{"formula": "rhombohedral Zn5MgSe6", "sg": "R32", "xc": "DFT-r2SCAN", "ρ [g/cm3]": 4.882, "average nearest-neighbour interatomic distance [angstrom]": 2.420, "lattice parameter a [angstrom]": 7.268, "unit cell dimension c [angstrom]": 18.40, "mean Zn-site bond distance (CN = 5) [angstrom]": 2.695}
{"formula": "orthorhombic elemental bismuth", "sg": "Pnma", "case": "under 6 GPa pressure", "xc": "DFT-PBEsol", "ρ [g/cm3]": 12.39, "average nearest-neighbour interatomic distance [angstrom]": 3.192, "distance from bismuth to the closest atom in its first coordination shell [angstrom]": 3.192, "maximum distance from Bi to its first-shell neighbors [angstrom]": 3.266, "volume change [%]": -15.72, "experimental value": "Bi (native bismuth, R-3m) at ambient pressure: density = 9.8 g/cm³"}
{"formula": "triclinic Ba2OHI", "sg": "P-1", "case": "P-1 site ordering, fraction of unlike pairs = 43%", "xc": "DFT-r2SCAN", "ρ [g/cm3]": 4.704, "average nearest-neighbour interatomic distance [angstrom]": 2.738, "lattice parameter a [angstrom]": 7.403, "b [angstrom]": 9.017, "unit cell dimension c [angstrom]": 9.711}
{"formula": "cubic HgTlBr3", "sg": "Pm-3m", "xc": "DFT-r2SCAN", "ρ [g/cm3]": 6.319, "average nearest-neighbour interatomic distance [angstrom]": 2.996, "lattice parameter a [angstrom]": 5.533, "mean Tl-site bond distance (CN = 12) [angstrom]": 3.913}
{"formula": "monoclinic Bi2Cu4AgNi5", "sg": "Cm", "xc": "DFT-r2SCAN", "ρ [g/cm3]": 10.82, "average nearest-neighbour interatomic distance [angstrom]": 2.537, "lattice parameter a [angstrom]": 14.42, "b [angstrom]": 4.333, "unit cell dimension c [angstrom]": 5.739, "angle between the a and c axes of the conventional cell [deg]": 113.2}
{"formula": "orthorhombic Ni4CoMn2", "sg": "Imm2", "xc": "DFT-PBEsol", "remark": "doubtful", "ρ [g/cm3]": 9.092, "average nearest-neighbour interatomic distance [angstrom]": 2.435, "lattice parameter a [angstrom]": 2.454, "b [angstrom]": 3.496, "unit cell dimension c [angstrom]": 17.18, "mean Mn-site bond distance (CN = 12) [angstrom]": 2.461}
{"formula": "cubic Fe3Ge", "sg": "Pm-3m", "case": "uniaxially strained by -2% along [001]", "xc": "DFT-PBEsol", "ρ [g/cm3]": 8.684, "average nearest-neighbour interatomic distance [angstrom]": 2.521, "distance from germanium to the closest atom in its first coordination shell [angstrom]": 2.521, "maximum distance from Ge to its first-shell neighbors [angstrom]": 2.557, "mean transverse strain ε_trans [%]": 0.898}
{"formula": "rhombohedral Al2In3As2Sb3", "sg": "R3m", "xc": "DFT-r2SCAN", "ρ [g/cm3]": 5.032, "average nearest-neighbour interatomic distance [angstrom]": 2.635, "lattice parameter a [angstrom]": 4.404, "unit cell dimension c [angstrom]": 53.83, "mean As-site bond distance (CN = 4) [angstrom]": 2.648}
{"formula": "monoclinic Pt5Fe", "sg": "C2/m", "xc": "DFT-PBEsol", "remark": "doubtful: the run may have ended in a false, metastable or unconverged electronic or spin state", "ρ [g/cm3]": 20.06, "average nearest-neighbour interatomic distance [angstrom]": 2.655, "lattice parameter a [angstrom]": 11.79, "b [angstrom]": 2.727, "unit cell dimension c [angstrom]": 5.460, "angle between the a and c axes of the conventional cell [deg]": 103.4}
{"formula": "rhombohedral In4Cu2Co", "sg": "R-3m", "xc": "DFT-PBEsol", "ρ [g/cm3]": 8.599, "average nearest-neighbour interatomic distance [angstrom]": 2.689, "lattice parameter a [angstrom]": 3.127, "unit cell dimension c [angstrom]": 44.16, "mean In-site bond distance (CN = 12) [angstrom]": 2.979}
{"formula": "tetragonal TlAgSiSe4", "sg": "I-4", "xc": "DFT-r2SCAN", "ρ [g/cm3]": 5.877, "average nearest-neighbour interatomic distance [angstrom]": 2.403, "lattice parameter a [angstrom]": 5.791, "unit cell dimension c [angstrom]": 11.06, "mean Tl-site bond distance (CN = 4) [angstrom]": 2.706}
{"formula": "orthorhombic FeCoLa2Si4", "sg": "Amm2", "xc": "DFT-r2SCAN", "ρ [g/cm3]": 5.864, "average nearest-neighbour interatomic distance [angstrom]": 2.509, "lattice parameter a [angstrom]": 4.009, "b [angstrom]": 4.141, "unit cell dimension c [angstrom]": 17.23, "mean Co-site bond distance (CN = 4) [angstrom]": 2.293}
{"formula": "hexagonal Sn4C2TeSe", "sg": "P-6m2", "xc": "DFT-r2SCAN", "ρ [g/cm3]": 7.217, "average nearest-neighbour interatomic distance [angstrom]": 2.627, "lattice parameter a [angstrom]": 3.731, "unit cell dimension c [angstrom]": 13.47, "mean Sn-site bond distance (CN = 3) [angstrom]": 2.504}
{"formula": "trigonal Sn2Ti2S5Se3", "sg": "P3m1", "xc": "HSE06+D3", "ρ [g/cm3]": 4.472, "average nearest-neighbour interatomic distance [angstrom]": 2.518, "lattice parameter a [angstrom]": 3.584, "unit cell dimension c [angstrom]": 24.38, "mean Ti-site bond distance (CN = 6) [angstrom]": 2.503}
{"formula": "Co5Cu4", "sg": "I4/mmm", "xc": "DFT-r2SCAN", "ρ [g/cm3]": 9.049, "average nearest-neighbour interatomic distance [angstrom]": 2.484, "lattice parameter a [angstrom]": 7.502, "unit cell dimension c [angstrom]": 3.579, "mean Cu-site bond distance (CN = 12) [angstrom]": 2.513}
{"formula": "hexagonal HfFe2SrO6", "sg": "P-6m2", "xc": "DFT-PBEsol", "ρ [g/cm3]": 5.812, "average nearest-neighbour interatomic distance [angstrom]": 2.059, "lattice parameter a [angstrom]": 3.545, "unit cell dimension c [angstrom]": 12.44, "mean Fe-site bond distance (CN = 6) [angstrom]": 2.229}
{"formula": "hexagonal NiMnSi", "sg": "P63/mmc", "xc": "DFT-PBEsol", "ρ [g/cm3]": 7.058, "average nearest-neighbour interatomic distance [angstrom]": 2.345, "lattice parameter a [angstrom]": 3.907, "unit cell dimension c [angstrom]": 5.045, "mean Si-site bond distance (CN = 11) [angstrom]": 2.483, "experimental value": "a = 4.04, c = 5.38 Å (hexagonal Ni2In type, 1273 K)"}
{"formula": "tetragonal AuAgFe4Y6", "sg": "I4/mmm", "xc": "DFT-PBEsol", "ρ [g/cm3]": 7.406, "average nearest-neighbour interatomic distance [angstrom]": 2.918, "lattice parameter a [angstrom]": 4.772, "unit cell dimension c [angstrom]": 20.90, "mean Fe-site bond distance (CN = 14) [angstrom]": 3.110}
{"formula": "rhombohedral Be3Hg2Se5", "sg": "R3m", "xc": "DFT-r2SCAN", "ρ [g/cm3]": 6.293, "average nearest-neighbour interatomic distance [angstrom]": 2.331, "lattice parameter a [angstrom]": 3.887, "unit cell dimension c [angstrom]": 49.79, "mean Be-site bond distance (CN = 4) [angstrom]": 2.313}
{"formula": "trigonal TaZrHfTe6", "sg": "P3m1", "xc": "r²SCAN+D3(BJ)", "ρ [g/cm3]": 7.640, "average nearest-neighbour interatomic distance [angstrom]": 2.856, "lattice parameter a [angstrom]": 3.879, "unit cell dimension c [angstrom]": 20.28, "mean Te-site bond distance (CN = 3) [angstrom]": 2.856}
{"formula": "Ti4S5Te3", "sg": "P3m1", "xc": "r²SCAN+D3(BJ)", "ρ [g/cm3]": 4.562, "average nearest-neighbour interatomic distance [angstrom]": 2.533, "lattice parameter a [angstrom]": 3.523, "unit cell dimension c [angstrom]": 24.87, "mean Ti-site bond distance (CN = 6) [angstrom]": 2.551}
{"formula": "hexagonal SrNa4CO", "sg": "P-6m2", "xc": "DFT-r2SCAN", "ρ [g/cm3]": 2.365, "average nearest-neighbour interatomic distance [angstrom]": 2.402, "lattice parameter a [angstrom]": 4.669, "unit cell dimension c [angstrom]": 7.719, "mean O-site bond distance (CN = 2) [angstrom]": 2.193}
{"formula": "orthorhombic In2AgLiSe4", "sg": "Ama2", "xc": "DFT-r2SCAN", "ρ [g/cm3]": 5.009, "average nearest-neighbour interatomic distance [angstrom]": 2.552, "lattice parameter a [angstrom]": 8.552, "b [angstrom]": 8.545, "unit cell dimension c [angstrom]": 11.98}
{"formula": "austenite (elemental iron)", "xc": "DFT-r2SCAN", "ρ [g/cm3]": 7.645, "average nearest-neighbour interatomic distance [angstrom]": 2.579, "lattice parameter a [angstrom]": 3.647, "mean Fe-site bond distance (CN = 12) [angstrom]": 2.579, "experimental value": "density = 7.65 g/cm³ (γ, fcc, high-temperature phase), a = 3.64 Å (γ, fcc (A1), phase stable 909 to 1403 C)"}